At the G0W0@ωB97X-D3(BJ)//ωB97X-D3(BJ) level, gaseous IrF5 (name: iridium pentafluoride) (remark: not checked against measurements) shows an electron binding energy of occupied level 19, numbered downward from the highest with degenerate levels taken together of 36.3 eV, an electron binding energy of occupied level 20, numbered downward from the highest with degenerate levels taken together of 37.0 eV and an electron binding energy of occupied level 21, numbered downward from the highest with degenerate levels taken together of 38.0 eV.
At the G0W0@ωB97X-D3(BJ)//ωB97X-D3(BJ) level, gaseous WF6(NHMe2) (name: (dimethylamine)hexafluorotungsten) (remark: not checked against measurements) shows an electron binding energy of occupied level 19, numbered downward from the highest with degenerate levels taken together of 18.1 eV, an electron binding energy of occupied level 20, numbered downward from the highest with degenerate levels taken together of 18.6 eV, an electron binding energy of occupied level 21, numbered downward from the highest with degenerate levels taken together of 22.6 eV, an electron binding energy of occupied level 22, numbered downward from the highest with degenerate levels taken together of 24.3 eV, an electron binding energy of occupied level 23, numbered downward from the highest with degenerate levels taken together of 30.2 eV and an electron binding energy of occupied level 24, numbered downward from the highest with degenerate levels taken together of 36.1 eV.